Simulation summary

formula  space group  system  functional  remark  result
NbTeSe  P3m1  -  r2SCAN+rVV10  -  E_exf 24.8 meV/Å²; energy per atom required to isolate a layer from the bulk 92 meV per atom; single-layer electronic density of states at the Fermi energy 0.49 per eV per atom; vacuum level shift ΔE_vac across the layer 0.54 eV; net magnetisation M of the isolated layer 0.46 μB per formula unit
BaAu2P4  Fddd  hydrogen interstitial (H(i))  r2SCAN with HSE06 band edges  further charges may be stable  ε(+1/-1) − E_v 0.67 eV; E_c − ε(+1/-1) 0.01 eV
β-gallium(III) oxide  -  zinc–calcium defect pair (ZnGa–CaGa)  HSE06  the host may rearrange around Ca_Ga–Zn_Ga(+1); shallow levels aren't counted  highest stable charge state 1 e
clinopyroxene zinc metasilicate  -  silicon self-interstitial (Si(i))  r2SCAN with HSE06 band edges  further charges may be stable  ε(+4/+2) − E_v 3.01 eV; E_c − ε(+4/+2) 2.53 eV; ε(+2/0) − E_v 4.24 eV; E_c − ε(+2/0) 1.30 eV